compound	space group	functional	remark	alloy formation enthalpy from the Pmc21 parent compounds TiWAs₂ and HfWAs₂ [meV per atom]
ordered Hf₀.₅Ti₀.₅WAs₂	Cm	LAK	doubtful: it includes the strain energy of another functional's geometry	8.942